Calculated properties

At the HSEsol level, the (100) surface of WZnAl2 (space group I-4m2) (5.5 Å film) shows a calculated band gap of 0.0 eV.

According to HSE06 hybrid DFT, ordered Al₀.₃In₀.₁Ga₀.₆P (space group P1) has a calculated band gap of 2.3 eV.

According to r2SCAN+D3(BJ), a (100) slab of O₃Sr (space group Aea2) (8.8 Å thick) has a calculated band gap of 2.8 eV.

At the HSE06+D3 level, a freestanding sheet of Br₂NbO (space group C2) (1L nanosheet) shows a calculated band gap of 1.9 eV.

According to HSEsol+SOC, the (10-10) surface of NbAu2 (space group P6/mmm) (8.0 Å film) has a calculated band gap of 0.0 eV.

According to r2SCAN meta-GGA, a (100) slab of AlCuZn₂ (space group Pmmn) (8.6 Å thick) has a calculated band gap of 0.0 eV.

At the DFT (PBEsol) level, a (010) slab of ordered Cd₀.₂Zn₀.₈Se₀.₄Te₀.₆ (space group Cm) (6.3 Å thick) shows a calculated band gap of 1.7 eV.

At the DFT (PBEsol) level, Al₃AsN₂ (space group Cmc2₁) shows a calculated band gap of 1.8 eV.

At the SOGGA level, CaScSe₂ (space group R-3m) shows a calculated band gap of 0.0 eV.

At the r2SCAN meta-GGA level, MgLaSn (space group I4/mmm) shows a calculated band gap of 0.0 eV.

At the HSE06 hybrid DFT level, a (10-10) slab of Ag₆LaSr₂ (space group P6/mmm) (7.1 Å thick) shows a calculated band gap of 0.0 eV.

At the HSE06 hybrid DFT level, a (110) slab of GaNi₂Si (space group P4/mmm) (3.9 Å thick) shows a calculated band gap of 0.0 eV.